First-principles data

compound, symmetry, system, functional, formation energy per atom [eV atom⁻¹], lab value
Mn₂TaMoO₆, R3, -, r2SCAN+U, -2.4, -
Cu₃Zn₂O₅, P4₂/mmc, -, r2SCAN, -1.1, -
ZnGaSnSb3, I-4, -, r2SCAN+rVV10, -0.1, -
AgCu₂PO₄, P4/n, -, r2SCAN+rVV10, -1.3, -
Cu2SnO5, C2/c, -, r2SCAN+rVV10, -1.1, -
Cu2TiO5, Cmcm, -, r2SCAN, -1.5, -
AuAl₃S₅, P3m1, no spin, r2SCAN+rVV10, -1.0, -
CrWF6, R32, -, r2SCAN+U, -2.8, -
Mn2HfF12, R-3, -, r2SCAN+U, -2.9, -
Ba₃BiSnO₄, P4mm, -, r2SCAN, -2.2, -
AlVO₃, R3̄, -, r2SCAN+U, -2.9, -
CdAlGeAs3, I-42d, -, r2SCAN+rVV10, -0.3, -
V₄CrB₄, I4/mmm, -, r2SCAN, -0.7, -
chromium(III) nitride (CrN), Pm3̄m, -, r2SCAN, -0.2, CrN (Fm-3m): formation enthalpy = -121 kJ/mol (298 K)
Cr₅AlC₄, P6₃/mmc, -, PBEsol, -0.1, -
Fe₄Ge₃, P3̄m1, -, r2SCAN, 0.0, -